1. InGaZnO4 (amorphous, low density, 5.53 g/cm³), O atom (of a hydroxyl; neighbours Zn at 2.05 Å (which has 3 O), In at 2.14 Å (5 O); H at 0.973 Å; 0.97 Å from the defect) at interstitial H (charge -1; as a hydroxyl; nearest metals Zn at 2.6 Å, In at 2.8 Å, Ga at 2.9 Å, Ga at 2.9 Å and In at 3.1 Å): r2SCAN (remark: such values missed their lab check; a learned potential made the glass; it may ionize in a larger cell; metals trap two of the electrons, and in HSE06 such forms are almost never as stable as charge +1) electric quadrupole coupling constant C_Q of the O-17 nucleus -5.84 MHz, quadrupolar asymmetry parameter ηQ 0.64